{"formula": "peroxo species hosting self-trapped holes (charge state +2) in amorphous In-Ga-Zn-O (cation composition 1:4:1)", "case": "on atoms within a few Å of an O site at the top of the valence band, originally bonded to Ga at 1.82 Å, Zn at 2.00 Å, In at 2.12 Å, Fermi level at the conduction band minimum, against the perfect film", "xc": "HSE06", "remark": "a learned potential made the glass; not checked against measurements, and a related check on crystals missed; one site in one model", "E_f (q = +2) [eV]": 4.58}
{"formula": "polar Pca2₁ Hf0.5Zr0.5O2 with cation-site fractions of 6.25% Ge and 6.25% Ti", "case": "stress-free, one quasi-random Hf14Zr14Ge2Ti2O64 cell, single domain, axis 1 the long one and 3 along the polarization as counted from fluorite", "xc": "HSE06", "remark": "not checked against measurements; the polar phase is strongly distorted", "elastic constant C11 [GPa]": 167, "elastic constant C22 [GPa]": 382, "elastic constant C33 [GPa]": 337, "elastic constant C23 [GPa]": 130, "elastic constant C13 [GPa]": 11, "elastic constant C12 [GPa]": 103}